With DFT-r2SCAN, we obtain for La2CuAlSe5 [Cmc2_1] a NN Cu–Se separation of 2.36 Å, a NN Al–Se separation of 2.44 Å and a NN La–Se separation of 3.05 Å.
Calculations on Sc4Ag3Zn2 [C2/m] with DFT-r2SCAN yield a NN Ag–Zn separation of 2.76 Å and a NN Sc–Ag separation of 2.83 Å.
With DFT-r2SCAN, we obtain for RuRhGaSn [F-43m] a NN Rh–Ga separation of 2.70 Å, a NN Ru–Ga separation of 2.70 Å and a NN Ru–Sn separation of 2.70 Å.
With r2SCAN+rVV10, we obtain for SbI2Br3Cl6 [C2/m] a NN Sb–Cl separation of 2.37 Å and a NN I–Br separation of 2.71 Å.
Calculations on VFeCoNi [Pmmm] with DFT-r2SCAN yield a NN Fe–Co separation of 2.51 Å and a NN V–Ni separation of 2.51 Å.
With DFT-r2SCAN, we obtain for Li2MgNpSe4 [P2/m] a NN Mg–Se separation of 2.77 Å, a NN Li–Se separation of 2.78 Å and a NN Np–Se separation of 2.78 Å.
With DFT-r2SCAN, we obtain for Laves phase U2Fe3Ge a smallest iron–iron separation d_min of 2.52 Å, a NN Fe–Ge separation of 2.54 Å and a smallest uranium–uranium separation d_min of 2.68 Å.
With DFT-r2SCAN, we obtain for Nb9Co4Ge [I4/mcm] a smallest cobalt–cobalt separation d_min of 2.52 Å, a smallest niobium–niobium separation d_min of 2.52 Å and a smallest germanium–germanium separation d_min of 2.54 Å.
Calculations on Rb2Ag2CaBr6 [C2/m] with r2SCAN+rVV10 yield a NN Ag–Br separation of 2.56 Å, a NN Ca–Br separation of 2.86 Å and a NN Rb–Br separation of 3.40 Å.
With DFT-r2SCAN, we obtain for Ca2Al3Ge [Pmm2] a NN Al–Ge separation of 2.47 Å, a smallest aluminum–aluminum separation d_min of 2.50 Å, a NN Ca–Al separation of 3.32 Å and a NN Ca–Ge separation of 3.33 Å.
With r2SCAN+rVV10, we obtain for TlPuS2 [P6_3/mmc] a NN Pu–S separation of 2.80 Å and a NN Tl–S separation of 3.24 Å.
Calculations on KGaZrCl6 [P42nm] with r2SCAN+rVV10 yield a NN Zr–Cl separation of 2.46 Å, a NN Ga–Cl separation of 2.82 Å and a NN K–Cl separation of 3.05 Å.